DFT results

Task: estimate the ωB97X-D3(BJ) result for the ligand redistribution Ta(CH₃)₃Br₂(g) + Al(CH₃)₃(g) → Ta(CH₃)₄Br(g) + Al(CH₃)₂Br(g).
Answer: length of the reacting Ta–Br bond in the first reactant 2.47 angstrom, Ta–Br Mayer bond order in the first reactant (reacting bond) 1.09, q_Hirshfeld(Ta) in the first reactant 0.65 e, Al–C bond length (reacting bond, second reactant) 1.96 angstrom, Mayer bond order (MBO) of the reactive Al–C bond in the second reactant 1.05 and Hirshfeld partial charge on the Al atom of the second reactant 0.59 e

Task: estimate the ωB97X-D3(BJ) result for the ligand redistribution TaBr₅(g) + SiH₂I₂(g) → TaBr₄I(g) + SiH₂BrI(g).
Answer: length of the reacting Ta–Br bond in the first reactant 2.46 angstrom, Ta–Br Mayer bond order in the first reactant (reacting bond) 1.15, q_Hirshfeld(Ta) in the first reactant 0.48 e, Si–I bond length (reacting bond, second reactant) 2.41 angstrom, Mayer bond order (MBO) of the reactive Si–I bond in the second reactant 1.18 and Hirshfeld partial charge on the Si atom of the second reactant 0.24 e

Task: estimate the ωB97X-D3(BJ) result for an intermediate of the gas-phase ligand swap TaBr₅ + Al(N(CH₃)₂)3 → Ta(N(CH₃)₂)Br₄ + Al(N(CH₃)₂)2Br (singlet, with both the old and the new bonds).
Answer: Ta–Br separation for the bond that undergoes scission in the reaction 2.67 angstrom, Mayer bond order of the Ta–Br bond broken in the reaction 0.67, Al–N separation for the bond that undergoes scission in the reaction 1.98 angstrom, Mayer bond order of the Al–N bond broken in the reaction 0.57, Ta–N distance (bond formed in the reaction) 2.22 angstrom and MBO of the Ta–N bond that forms in the reaction 0.66